Calculated properties

1. W_Ga with added H near the a-HfO2/a-InGa3Zn2O8 interface, 5.8 Å into the amorphous InGa3Zn2O8 from interface 1: HISS (remark: one site in one model; the glass itself may hold the carrier; includes a wider rearrangement of the stack; the same calculation in HSE06 missed its lab check) E_t − E_v (+4/+3), a-InGa3Zn2O8 2.90 eV
2. an O vacancy with added 2 H near the interface of amorphous Al2O3 on amorphous InGa3Zn2O8, 1.2 Å into the amorphous Al2O3 from interface 1: TASK (remark: one site in one model; one charge is only metastable; includes a wider rearrangement of the stack; the same calculation in HSE06 missed its lab check) E_t − E_v (+2/+1), a-InGa3Zn2O8 3.93 eV